{"formula": "AgCuAsS4", "sg": "I-4", "xc": "r²SCAN", "saturation magnetization [T]": 0.064, "Fermi-level spin polarization [%]": -35}
{"formula": "C7H5N3OS", "sg": "P21/c", "xc": "r²SCAN+rVV10 shifted to the HSE06 gap", "direct absorption edge (α = 1 μm⁻¹) [eV]": 3.38, "computed energy difference ΔE (absorption onset minus band gap) [eV]": 0.02, "direct absorption edge (α = 10 μm⁻¹) [eV]": 3.45, "589 nm absorption coefficient due to k-conserving transitions [per μm]": 0.00, "ideal solar conversion efficiency of a 0.5 micron thick PV cell without phonon-assisted absorption [%]": 1.8}
{"formula": "AgIn2SbTe2", "sg": "Cmc21", "xc": "r²SCAN+rVV10", "C11 [GPa]": 60.6, "C12 [GPa]": 32.7, "C13 [GPa]": 25.1, "C22 [GPa]": 59.8, "C23 [GPa]": 25.6, "C33 [GPa]": 70.5}
{"formula": "LaMgAuGe2", "sg": "I-4m2", "xc": "r²SCAN", "La 5d PDOS at E_F (states/eV/La atom)": 0.96, "La 4f PDOS at E_F (states/eV/La atom)": 0.19, "Au 5d PDOS at E_F (states/eV/Au atom)": 0.15, "Ge 4s PDOS at E_F (states/eV/Ge atom)": 0.10, "Ge 4p PDOS at E_F (states/eV/Ge atom)": 0.37}
{"formula": "Ca2FeRhO6", "sg": "P-1", "xc": "HSE06", "computed minimum direct band gap [eV]": 0.84}
{"formula": "Zr5TaGe4", "sg": "P4/m", "xc": "r²SCAN", "C11 [GPa]": 278, "C12 [GPa]": 76.0, "C13 [GPa]": 91.5, "C33 [GPa]": 210, "C44 [GPa]": 106, "C66 [GPa]": 81.5}
{"formula": "Au7Al5", "sg": "C2/m", "xc": "r²SCAN", "⟨q_Bader⟩(Au) [e]": -1.34, "⟨q_Bader⟩(Al) [e]": 1.88}
{"formula": "CsYbAlTe3", "sg": "Cmcm", "xc": "r²SCAN+rVV10", "absorption cross section per unit volume of a small sphere in water from 400 to 700 nm [μm²/μm³]": 2.6, "absorption cross section per unit volume of a small sphere in water from 700 to 1350 nm [μm²/μm³]": 2.2}
{"formula": "CrHf3Te8", "sg": "R-3m", "xc": "r²SCAN+rVV10", "D(E_F) with spin-orbit interaction [per eV per atom]": 0.21}
{"formula": "Cs2NaRhBr6", "sg": "P-3m1", "xc": "HSE06", "computed minimum direct band gap [eV]": 2.99, "bandgap calculated with spin–orbit coupling (SOC) [eV]": 2.90}
{"formula": "Cu2Ti5S10", "sg": "P-1", "xc": "r²SCAN", "density of electronic states at ε_F [per eV per atom]": 0.45}
{"formula": "MgAl2Se2S2", "sg": "R-3m", "xc": "r²SCAN+rVV10 shifted to the HSE06 gap", "n_o(589 nm)": 2.33, "refractive index along the c axis at 589 nm": 2.34}